Compound & Space group & Case & Method & Remark & Result \\
\hline
ZnS & F-43m & Li on Zn's site at the intrinsic stacking fault on (111), charge -1 & r²SCAN & not checked against measurements & segregation energy (on the site nearest the fault plane, negative if bound, from the side of the polar fault on which the guest's energy is lower) 0.005 eV; segregation energy (on the lowest site near the fault, negative if bound, from the side of the polar fault on which the guest's energy is lower) -0.004 eV \\
substitutional Pt on one Al site 2.9 Å below the Al-terminated NiAl(100) surface & - & - & BEEF-vdW on rescaled rev-vdW-DF2 geometries & the same calculation in rev-vdW-DF2 missed its lab check on pure metals & segregation energy (from the like site 5.7 Å deep, negative if this site is favored) -0.59 eV \\
SiC & P63mc, no. 186 & Li occupying an interstitial site at a (4,1) stacking fault lying in the (0001) plane, 4H polytype, Zhdanov symbol read towards the Si-terminated face, charge state q = +1 & r²SCAN (VASP) & not checked against measurements; uncertain by about 0.005 eV from the potential step across the fault & segregation energy (on the lowest site near the fault's middle, negative if bound, from the side of the polar fault on which the guest's energy is lower) 0.011 eV \\
Pt & Fm-3m, no. 225 & La replacing Pt at the peak of the γ-surface path for a 1/6[11-2] displacement on (111) & r²SCAN & not checked against measurements & segregation energy (on the site nearest the fault plane, negative if bound) -0.540 eV; change in the fault energy per 1% of sites (estimated for a dilute random solution) -32.3 mJ/m² \\